First-principles data

Crystal & Method & Remark & log₁₀ of the forward rate constant k$_{f}$ (s⁻¹) at 200 °C & log₁₀ of the forward rate constant k$_{f}$ (s⁻¹) at 300 °C & log₁₀ of the forward rate constant k$_{f}$ (s⁻¹) at 400 °C & lg(k$_{rev}$/s⁻¹) at 300 °C, site-normalised, unit coverages \\
\hline
elementary step cyclo[C(CH(CH$_{3}$)$_{2}$)CH$_{2}$CH$_{2}$CH(CH$_{3}$)CH$_{2}$CH$_{2}$]* -> cyclo[C(CH(CH$_{3}$)$_{2}$)CH$_{2}$CH$_{2}$CH(CH$_{3}$)CH$_{2}$CH]* + H* on the Ru(10$\bar{1}$5) surface & harmonic transition-state theory on r2SCAN+rVV10//rev-vdW-DF2 & the same calculation in rev-vdW-DF2 missed its lab check on barriers & 13.0 & 13.1 & 13.1 & 5.2 \\